Task: estimate the r²SCAN on HSE06 geometries result for a defect pair of a Cr interstitial defect and a substitutional Au atom in Si-I (charge -1, spin 2, about Cs symmetry, nucleus: Si with 4 Si at 2.31 to 2.36 Å, 4.8 Å from the atom with the most spin, mean of 2 alike) (remark: sensitive to the k-mesh).
Answer: N↑ − N↓ in the atom's Voronoi cell 0.016 electrons

Q: What does r²SCAN on HSE06 geometries give for a defect pair of a F-on-C substitution and an Al-on-Si substitution in 4H-SiC (P6$_{3}$mc) (4H polytype, charge +1, spin 1/2, on the hexagonal site of Si and the quasi-cubic site of C, about Cs symmetry, nucleus: Si with 4 C at 1.84 to 1.90 Å, 3.15 Å from the atom with the most spin) (remark: this charge is never the stable one)?
A: The N↑ − N↓ in the atom's Voronoi cell is 0.018 electrons.

Q: What does DD-PBE0 on HSE06 geometries give for a defect pair of a Sc-on-Hf substitution and a Sc-on-Hf substitution in ordered Hf$_{0.5}$Zr$_{0.5}$O$_{2}$ (Pc) (polar orthorhombic phase, Hf and Zr in alternate (001) planes, charge -1, spin 1/2, about C1 symmetry, nucleus: Sc with 7 O at 2.06 to 2.30 Å, part of the defect, 2.25 Å from the atom with the most spin) (remark: this charge is never the stable one)?
A: The N↑ − N↓ in the atom's Voronoi cell is -0.010 electrons.

Q: What does HSE06 give for a defect pair of a Si-on-Hf substitution and a S-on-O substitution in monoclinic HfO$_{2}$ (charge -1, spin 1/2, on the O site with 4 Hf at a mean 2.20 Å, about C1 symmetry, nucleus: Hf with 6 O at 2.03 to 2.21 Å and 1 S at 2.50 Å, 4.33 Å from the atom with the most spin) (remark: this charge is never the stable one)?
A: The N↑ − N↓ in the atom's Voronoi cell is 0.056 electrons, the N$_{s}$↑ − N$_{s}$↓ in the atom's PAW sphere is 0.001 electrons, the l = 1 component of the spin population in the atom's PAW sphere is 0.003 electrons and the integrated d spin density inside the atomic PAW sphere is 0.036 electrons.

Q: What does DD-PBE0 on HSE06 geometries give for a defect pair of a native N interstitial and a Si-on-Ga substitution in wurtzite GaN (charge +1, spin 1/2, about Cs symmetry, nucleus: Ga with 4 N at 1.96 Å, 2.9 Å from the atom with the most spin)?
A: The N↑ − N↓ in the atom's Voronoi cell is 0.002 electrons.

Task: estimate the HSE06 result for an Ir-on-Si substitution in zinc blende Si$_{0.5}$Ge$_{0.5}$ (an ordered alloy, charge 0, spin 1/2, about C3v symmetry, nucleus: Ge with 4 Si at 2.40 to 2.41 Å, 6.13 Å from the atom with the most spin, mean of 3 alike).
Answer: N↑ − N↓ in the atom's Voronoi cell 0.017 electrons, N$_{s}$↑ − N$_{s}$↓ in the atom's PAW sphere 0.002 electrons, l = 1 component of the spin population in the atom's PAW sphere 0.008 electrons and integrated d spin density inside the atomic PAW sphere 0.001 electrons

Task: estimate the HSE06 result for a defect pair of a Zr-on-La substitution and a N-on-O substitution in A-type La$_{2}$O$_{3}$ (charge +1, spin 1/2, on the O site with 6 La at a mean 2.73 Å, about C1 symmetry, nucleus: La with 7 O at 2.35 to 2.79 Å, 4.85 Å from the atom with the most spin) (remark: this charge is never the stable one).
Answer: N↑ − N↓ in the atom's Voronoi cell 0.002 electrons and l = 1 component of the spin population in the atom's PAW sphere 0.001 electrons

Task: estimate the r²SCAN on HSE06 geometries result for interstitial Ta in zinc-blende GaAs (F-43m) (charge +2, spin 3/2, about Td symmetry, nucleus: Ga with 4 As at 2.44 to 2.48 Å, 4.72 Å from the atom with the most spin, mean of 12 alike).
Answer: N↑ − N↓ in the atom's Voronoi cell 0.009 electrons

Q: What does DD-PBE0 on HSE06 geometries give for a defect pair of a F interstitial defect and a Cl-on-O substitution in m-ZrO$_{2}$ (charge -1, spin 1/2, on the O site with 3 Zr at a mean 2.09 Å, about C1 symmetry, nucleus: Cl with 4 Zr at 2.48 to 2.85 Å, 5 O at 2.54 to 2.82 Å and 1 F at 2.55 Å, part of the defect, 2.48 Å from the atom with the most spin)?
A: The N↑ − N↓ in the atom's Voronoi cell is 0.016 electrons.

Q: What does HSE06 give for a defect pair of a F interstitial defect and a Zn-on-In substitution in c-In$_{2}$O$_{3}$ (charge -1, spin 1/2, on the In site with 6 O at a mean 2.18 Å, about C1 symmetry, nucleus: F with 2 In at 2.13 to 2.15 Å and 1 O at 2.34 Å, part of the defect, 2.34 Å from the atom with the most spin)?
A: The N↑ − N↓ in the atom's Voronoi cell is 0.049 electrons, the N$_{s}$↑ − N$_{s}$↓ in the atom's PAW sphere is 0.001 electrons and the l = 1 component of the spin population in the atom's PAW sphere is 0.047 electrons.

Q: What does DD-PBE0 on HSE06 geometries give for a defect pair of a Mg-on-Si substitution and a Mg-on-Si substitution in quartz (SiO$_{2}$) (P3$_{2}$21) (charge -1, spin 1/2, about C1 symmetry, nucleus: Si with 4 O at 1.60 to 1.61 Å, 6.6 Å from the atom with the most spin)?
A: The N↑ − N↓ in the atom's Voronoi cell is 0.000 electrons.